orthorhombic ScCuBaTe₂Se (space group Cmcm) | r²SCAN+rVV10 | vibrational free energy at 50 K 21 meV per atom | vibrational free energy at 100 K 15 meV per atom | vibrational free energy at 200 K -11 meV per atom | vibrational free energy at 298 K -49 meV per atom | vibrational free energy at 600 K -208 meV per atom | vibrational free energy at 1000 K -480 meV per atom
monoclinic SrB₂O₄ (space group P2₁/c) | r2SCAN | vibrational free energy at 50 K 109 meV per atom | vibrational free energy at 100 K 108 meV per atom | vibrational free energy at 200 K 102 meV per atom | vibrational free energy at 298 K 92 meV per atom | vibrational free energy at 600 K 33 meV per atom | vibrational free energy at 1000 K -94 meV per atom
trigonal silver nickel aluminum fluoride AgNiAlF₆ (space group P-31c) | r²SCAN+U | vibrational free energy at 50 K 56 meV per atom | vibrational free energy at 100 K 53 meV per atom | vibrational free energy at 200 K 41 meV per atom | vibrational free energy at 298 K 20 meV per atom | vibrational free energy at 600 K -80 meV per atom | vibrational free energy at 1000 K -271 meV per atom
cubic RhIn₇GeO₈ (space group F-43m) | r2SCAN | vibrational free energy at 50 K 51 meV per atom | vibrational free energy at 100 K 49 meV per atom | vibrational free energy at 200 K 36 meV per atom | vibrational free energy at 298 K 13 meV per atom | vibrational free energy at 600 K -93 meV per atom | vibrational free energy at 1000 K -291 meV per atom
trigonal Yb₃P₆O₆N₈ (space group P-3) | r2SCAN | vibrational free energy at 50 K 97 meV per atom | vibrational free energy at 100 K 95 meV per atom | vibrational free energy at 200 K 86 meV per atom | vibrational free energy at 298 K 71 meV per atom | vibrational free energy at 600 K -5 meV per atom | vibrational free energy at 1000 K -156 meV per atom
cubic yttrium magnesium oxide Y₃MgO (space group Pm-3m) | r2SCAN | vibrational free energy at 50 K 34 meV per atom | vibrational free energy at 100 K 31 meV per atom | vibrational free energy at 200 K 14 meV per atom | vibrational free energy at 298 K -14 meV per atom | vibrational free energy at 600 K -141 meV per atom | vibrational free energy at 1000 K -369 meV per atom
trigonal magnesium zinc oxide MgZnO₂ (space group P3m1) | r2SCAN | vibrational free energy at 50 K 67 meV per atom | vibrational free energy at 100 K 66 meV per atom | vibrational free energy at 200 K 58 meV per atom | vibrational free energy at 298 K 42 meV per atom | vibrational free energy at 600 K -41 meV per atom | vibrational free energy at 1000 K -206 meV per atom
Ti2AlN (space group P63/mmc) | r2SCAN | vibrational free energy at 50 K 64 meV per atom | vibrational free energy at 100 K 63 meV per atom | vibrational free energy at 200 K 56 meV per atom | vibrational free energy at 298 K 42 meV per atom | vibrational free energy at 600 K -39 meV per atom | vibrational free energy at 1000 K -203 meV per atom
Sr2Zn2O2TeS (space group P3m1) | r2SCAN | vibrational free energy at 50 K 37 meV per atom | vibrational free energy at 100 K 33 meV per atom | vibrational free energy at 200 K 15 meV per atom | vibrational free energy at 298 K -13 meV per atom | vibrational free energy at 600 K -142 meV per atom | vibrational free energy at 1000 K -371 meV per atom
La2ScAlO6 (space group P21/c) | r2SCAN | vibrational free energy at 50 K 64 meV per atom | vibrational free energy at 100 K 62 meV per atom | vibrational free energy at 200 K 53 meV per atom | vibrational free energy at 298 K 36 meV per atom | vibrational free energy at 600 K -51 meV per atom | vibrational free energy at 1000 K -223 meV per atom
rhombohedral Zn₅Se₄S (space group R3m) | r2SCAN | vibrational free energy at 50 K 30 meV per atom | vibrational free energy at 100 K 26 meV per atom | vibrational free energy at 200 K 6 meV per atom | vibrational free energy at 298 K -25 meV per atom | vibrational free energy at 600 K -163 meV per atom | vibrational free energy at 1000 K -405 meV per atom
tetragonal europium iron arsenide EuFe₂As₂ (space group I4/mmm) | r2SCAN | vibrational free energy at 50 K 28 meV per atom | vibrational free energy at 100 K 23 meV per atom | vibrational free energy at 200 K 1 meV per atom | vibrational free energy at 298 K -32 meV per atom | vibrational free energy at 600 K -175 meV per atom | vibrational free energy at 1000 K -426 meV per atom